DFT results

We ran HSE06 on r2SCAN geometries on an In atom (bonded to 5 O; to 6 O without the defect; 2.39 Å from the defect) at an O vacancy (charge 0; the missing O was bonded to 3 In and 1 Ga; nearest metals In at 1.5 Å, In at 2.1 Å, In at 2.4 Å, Ga at 2.8 Å and In at 3.7 Å) in a-InGaZnO4 (cooling rate 270 K/ps) (remark: such values missed their lab check, which had only other elements; a learned potential made the glass) and found that its nuclear quadrupole interaction constant C_Q(¹¹⁵In) is -218 MHz.